gallium nitride, Sb substituting for Ga, charge-state-specific ground-state geometry
functional: HSEsol
remark: not checked against measurements
transition level ε(+1/0) measured from the VBM: 2.76 eV
dε(+1/0)/dP, referenced to the VBM: 8 meV/GPa
∂(E_CBM − ε(+1/0))/∂P: 29 meV/GPa

2H-molybdenum disulphide (#194), Sn substituting for Mo
functional: r²SCAN+rVV10 with HSE06 band edges
transition level ε(0/-1) measured from the VBM: 0.41 eV
transition level ε(0/-1) measured down from the CBM: 1.07 eV
transition level ε(-1/-2) measured from the VBM: 0.96 eV
transition level ε(-1/-2) measured down from the CBM: 0.52 eV

t-zirconium dioxide, Pd substituting for Zr
functional: r²SCAN with HSE06 band edges
remark: less sure for a partly filled d or f shell; an unsure finite-size correction; the host's gap may be too narrow
transition level ε(+6/+3) measured from the VBM: 0.72 eV
transition level ε(+6/+3) measured down from the CBM: 4.99 eV

rhombohedral Sb2Te3 (R-3m), Ge on Te's site, on the 6c site with 3 Sb neighbours at a mean 3.00 Å
functional: HSE06 + a hydrogenic model with r²SCAN's band mass
remark: an unsure finite-size correction; spin-orbit coupling matters here, and is left out; this method missed its lab check
transition level ε(0/-1) measured from the VBM: 0.00 eV
transition level ε(0/-1) measured down from the CBM: 0.43 eV
transition level ε(-1/-2) measured from the VBM: 0.00 eV
transition level ε(-1/-2) measured down from the CBM: 0.43 eV

zirconium vacancy in free-standing single-layer 1T-ZrS2
functional: r²SCAN+rVV10
remark: one charge is never the lowest in HSE06 (negative U); such values missed their lab check
transition level ε(0/-1) measured from the VBM: 1.53 eV
transition level ε(0/-1) measured down from the CBM: 0.01 eV
vacuum-aligned ε(0/-1): -5.27 eV
transition level ε(-1/-2) measured from the VBM: 0.97 eV
transition level ε(-1/-2) measured down from the CBM: 0.56 eV
vacuum-aligned ε(-1/-2): -5.83 eV

sapphire (aluminum oxide), Rh at an interstitial site, net magnetization 1 μB (q = +2), 2 μB (q = +1)
functional: r2SCAN
remark: this method missed its lab check
transition level ε(+2/+1) measured from the VBM: 3.15 eV
transition level ε(+2/+1) measured down from the CBM: 4.00 eV

m-hafnia, Cu substituting for Hf, net magnetization 2 μB (q = +1), 1 μB (q = 0)
functional: HISS
remark: the same atoms are lower as another defect; the spin is unsure; the host itself traps this carrier about as well; this method missed its lab check
transition level ε(+1/0) measured from the VBM: 0.87 eV
transition level ε(+1/0) measured down from the CBM: 5.71 eV

zinc blende silicon carbide, Co substituting for Si
functional: r²SCAN with HSE06 band edges
remark: less sure for a partly filled d or f shell; this method missed its lab check
transition level ε(+1/0) measured from the VBM: 1.41 eV
transition level ε(+1/0) measured down from the CBM: 0.81 eV
transition level ε(0/-1) measured from the VBM: 1.83 eV
transition level ε(0/-1) measured down from the CBM: 0.39 eV

cubic scandia (#206), Al substituting for Sc, Wyckoff 8a site, 6-fold coordinated by O, mean neighbour distance 2.12 Å
functional: DD-RSH-CAM
remark: the carriers may be the host's own; a charge may not be stable; the host's gap may be too wide
transition level ε(+2/0) measured from the VBM: 1.41 eV
transition level ε(+2/0) measured down from the CBM: 5.86 eV

beta-Si3N4 (P63/m), Os on Si's site, net spin 2 μB at charge +2 and 1 μB at charge +1
functional: HISS
remark: the spin is unsure; this method missed its lab check
transition level ε(+2/+1) measured from the VBM: 0.40 eV
transition level ε(+2/+1) measured down from the CBM: 6.22 eV

ferroelectric lithium niobate, Mo substituting for Li
functional: HSE06
remark: less sure for a partly filled d or f shell; a charge may not be stable; the host's gap is unsure
transition level ε(+4/+3) measured from the VBM: 2.91 eV
transition level ε(+4/+3) measured down from the CBM: 2.32 eV

2H-tungsten diselenide, Zn at an interstitial site
functional: DD-RSH-CAM
remark: a lower state may be missing; this method missed its lab check
transition level ε(+2/+1) measured from the VBM: 0.53 eV
transition level ε(+2/+1) measured down from the CBM: 0.97 eV
transition level ε(+1/0) measured from the VBM: 0.88 eV
transition level ε(+1/0) measured down from the CBM: 0.63 eV

wurtzite AlN (P63mc), As on N's site
functional: G₀W₀@r²SCAN + r²SCAN relaxation energies
remark: the host's gap may be too narrow; not converged with the cell's size; not checked against measurements
transition level ε(+1/0) measured from the VBM: 1.49 eV

cubic diamond (carbon), B at an interstitial site
functional: DD-RSH-CAM
remark: a lower state may be missing; the guest may have taken a host atom's site; this method missed its lab check
transition level ε(+1/0) measured from the VBM: 1.48 eV
transition level ε(+1/0) measured down from the CBM: 4.08 eV
transition level ε(0/-1) measured from the VBM: 2.72 eV
transition level ε(0/-1) measured down from the CBM: 2.83 eV
transition level ε(-1/-2) measured from the VBM: 5.16 eV
transition level ε(-1/-2) measured down from the CBM: 0.40 eV

gallium arsenide, Cl at an interstitial site
functional: HSE06
remark: a lower state may be missing; spin-orbit coupling matters here, and is left out; this method missed its lab check
transition level ε(+1/-1) measured from the VBM: 1.00 eV
transition level ε(+1/-1) measured down from the CBM: 0.36 eV

cubic dysprosia, B substituting for O
functional: r²SCAN with HSE06 band edges
remark: a charge may not be stable; the host's gap may be too narrow; 4f levels left out
transition level ε(-1/-2) measured from the VBM: 5.23 eV
transition level ε(-1/-2) measured down from the CBM: 0.22 eV
transition level ε(-2/-3) measured from the VBM: 5.36 eV
transition level ε(-2/-3) measured down from the CBM: 0.09 eV

anatase titanium dioxide, Cl substituting for O
functional: r²SCAN with HSE06 band edges + a hydrogenic model with r²SCAN's band mass
remark: the host's gap is unsure; this method missed its lab check
transition level ε(+1/0) measured from the VBM: 3.63 eV
transition level ε(+1/0) measured down from the CBM: 0.00 eV

CuAu-I Ga0.5Al0.5As, Be substituting for Ga, ordered alloy
functional: DD-RSH-CAM + a hydrogenic model with r²SCAN's band mass
remark: this method missed its lab check
transition level ε(0/-1) measured from the VBM: 0.04 eV
transition level ε(0/-1) measured down from the CBM: 1.99 eV

HfZrO4 (P-1), W on Hf's site, an ordered alloy
functional: DD-RSH-CAM
remark: spin-orbit coupling matters here, and is left out; less sure for a partly filled d or f shell; a charge may not be stable; the carriers may be the host's own
transition level ε(-1/-2) measured from the VBM: 6.23 eV
transition level ε(-1/-2) measured down from the CBM: 0.28 eV

zinc-blende InAs (F-43m), Ge on In's site
functional: DD-RSH-CAM + a hydrogenic model with r²SCAN's band mass
remark: spin-orbit coupling matters here, and is left out; this method missed its lab check
transition level ε(+1/0) measured from the VBM: 0.53 eV
transition level ε(+1/0) measured down from the CBM: 0.00 eV

hexagonal lanthana (#164), Zr substituting for La, net magnetization 1 μB (q = 0), 0 μB (q = -1)
functional: HISS
remark: this method missed its lab check
transition level ε(0/-1) measured from the VBM: 5.45 eV
transition level ε(0/-1) measured down from the CBM: 0.44 eV

zinc-blende CdS (F-43m), Ga on Cd's site
functional: DD-RSH-CAM + a hydrogenic model with r²SCAN's band mass
remark: this method missed its lab check
transition level ε(+1/0) measured from the VBM: 2.65 eV
transition level ε(+1/0) measured down from the CBM: 0.03 eV
experiment: CdS (P63mc): defect level below the conduction band = 0.03 eV (for Ga, donor, Cd site), defect level below the conduction band = 33 meV (for Ga, donor, cation site)

an adatom of N on free-standing monolayer phosphorene
functional: rev-vdW-DF2
remark: the same atoms are lower as another defect; such values missed their lab check
transition level ε(+1/0) measured from the VBM: 0.10 eV
transition level ε(+1/0) measured down from the CBM: 0.68 eV
vacuum-aligned ε(+1/0): -5.05 eV
transition level ε(0/-1) measured from the VBM: 0.57 eV
transition level ε(0/-1) measured down from the CBM: 0.21 eV
vacuum-aligned ε(0/-1): -4.58 eV

tetragonal PbTiO3 (P4mm), Mo on Ti's site
functional: r²SCAN with HSE06 band edges
remark: less sure for a partly filled d or f shell; the host's gap is unsure
transition level ε(+2/+1) measured from the VBM: 1.71 eV
transition level ε(+2/+1) measured down from the CBM: 1.35 eV
transition level ε(+1/0) measured from the VBM: 2.39 eV
transition level ε(+1/0) measured down from the CBM: 0.67 eV